gaseous LaCp2(SH), name: bis(cyclopentadienyl)(sulfanyl)lanthanum
functional: G0W0@ωB97X-D3(BJ)//ωB97X-D3(BJ)
remark: not checked against measurements
vertical ionization energy from occupied level 7 (counted from the HOMO, degenerate levels as one): 12.5 eV
vertical ionization energy from occupied level 8 (counted from the HOMO, degenerate levels as one): 13.1 eV
vertical ionization energy from occupied level 9 (counted from the HOMO, degenerate levels as one): 13.3 eV
vertical ionization energy from occupied level 10 (counted from the HOMO, degenerate levels as one): 13.7 eV
vertical ionization energy from occupied level 11 (counted from the HOMO, degenerate levels as one): 17.5 eV
vertical ionization energy from occupied level 12 (counted from the HOMO, degenerate levels as one): 18.0 eV

C dangling bond (backed by three Si) with added OH near the interface of Al2O3 on 4H-SiC(0001), 1.0 Å into the 4H-SiC from interface 2, the C face, (000-1), of 4H-SiC against Al2O3
functional: HSE06
remark: one site in one model; involves a charge that breaks a bond of the interface's own; its depth differs with its charge
net magnetic moment (spin only) in charge state -1: 1 Bohr magnetons
largest local magnetic moment by Hirshfeld analysis, on C, charge state -1: 0.10 Bohr magnetons

sapphire (alumina), Coᵢ defect, charge +1, spin 1, about S6 symmetry, nucleus: Al with 6 O at 1.84 to 1.97 Å, 3.68 Å from the atom with the most spin, mean of 6 alike
functional: HSE06
remark: the isotropic part lacks core polarization
a_iso(²⁷Al): 2.01 MHz
²⁷Al anisotropic hyperfine constant b (A∥ = a + 2b): 0.49 MHz

layered hexagonal (held flat) AlN with Mg on 8.33% of the cation sites and Hf on 8.33% of the cation sites, clamped to the wurtzite phase's (0001) plane at +2% biaxial strain, one quasi-random Al40Mg4Hf4N48 cell
functional: r2SCAN
remark: not checked against measurements
energy relative to the wurtzite film: 199.4 meV per formula unit

2-atom Mg nucleus on an Al(111) substrate, lowest form found, unreacted with the surface
functional: r2SCAN+rVV10
remark: this method missed its lab check
cluster binding energy per atom vs. separated adatoms on the surface (positive = bound): 0.14 eV
adatom detachment energy (one atom, final state an isolated adatom): 0.27 eV
formation energy per atom relative to the bulk metal: 0.45 eV
per-atom atomization energy of the supported cluster, to free atoms and the bare surface: 1.37 eV

a-InGaZnO₄ terminated by OH at an areal density of 6.9 nm⁻², band of the bend of OH bonded to Ga (the lower in wavenumber of 2 such; one mode per cell) at the reacting site before the step O-H* + HfCl4 → O-HfCl3* + HCl, 1.2 nm² cell
functional: PBEsol
remark: not checked against measurements; one small patch, and a learned potential made the glass; rough, from few k-points
infrared intensity per cell, sum of the two in-plane polarizations: 89 km/mol

Si dangling bond back-bonded to three C atoms near the SiO₂/4H-SiC(112̄0) interface, 0.8 Å into the 4H-SiC from interface 1, total charge 0, reaction: Si-H + H′2 → Si-H′ + HH′
functional: RPBE
remark: one path at one site in one model; an end point may not be fully relaxed; the same calculation in HSE06 missed its lab check
E(initial) w.r.t. isolated passivated site (q = 0) + gas-phase H₂: 0.32 eV
energy at the top of the reaction barrier, taking the isolated uncharged passivated site plus H₂ in vacuum as zero: 2.91 eV

gas-phase reaction MoOCl₄ + PH₃ → MoO(PH₂)Cl₃ + HCl
functional: CCSD(T)//ωB97X-D3(BJ)
remark: the same calculation in ωB97M-V missed its lab check on transition metals' reaction enthalpies
enthalpy of reaction at 298 K: 22.9 kJ/mol

Rh(111) slab, initially bare, with Br surface coverage of 1.3 atoms per square nanometre, 0.75 nm² cell
functional: r2SCAN+rVV10
remark: from a provisional projection; its electronic state is in doubt; r2SCAN+rVV10's magnetism here may be an artefact
initial-state average ICOHP of the back bonds to Rh left unbroken, for surface Rh that gains 1 added Br neighbors: -1.27 eV
final-state average ICOHP of the unbroken back bonds to Rh of surface Rh atoms having 1 added Br neighbors: -1.18 eV

amorphous In-Ga-Zn-O (In:Ga:Zn = 1:4:1), O atom (bonded to 1 In and 2 Ga; 3.84 Å from the defect) at an O vacancy (charge 0; the missing O was bonded to 1 In and 3 Ga; nearest metals Ga at 1.5 Å, Ga at 2.0 Å, Ga at 2.4 Å, In at 2.5 Å and Ga at 3.2 Å)
functional: LAK on r2SCAN geometries
remark: such values missed their lab check; a learned potential made the glass
¹⁷O C_Q: 3.80 MHz

zinc telluride, Al(Zn)–Hᵢ, charge 0, C3v symmetry
functional: RPBE at r2SCAN's lattice
Al-H bond distance at the defect in the 64-site cell with one k-point: 1.619 Å

the reaction CH3CH(CH3)OH* → CH3C(CH3)OH* + H* on Mo(110) precovered with 1.8 CH2CHCHCH2 per nm², 1.12 nm² cell
functional: harmonic transition-state theory on r2SCAN+rVV10//rev-vdW-DF2
remark: the same calculation in rev-vdW-DF2 missed its lab check on clean surfaces' barriers; the layer has a lower arrangement that the search missed; may be too fast, as any rise to the separated fragments isn't counted
log10(kf/s⁻¹) at 200 °C: 3.6
log10(kf/s⁻¹) at 300 °C: 5.2
log10(kf/s⁻¹) at 400 °C: 6.3